{"compound": "Al3In3P4As2", "space_group": "#8", "method": "LAK", "remark": "doubtful: it includes the strain energy of another functional's geometry", "energy of mixing from In3P2As and Al3P2As in the Cm structure [meV/atom]": 24.85}
{"compound": "Al5InP4As2", "space_group": "Cm", "method": "r²SCAN+D3(BJ)", "remark": "doubtful: it includes the strain energy of another functional's geometry", "energy of mixing from In3P2As and Al3P2As in the Cm structure [meV/atom]": 18.64}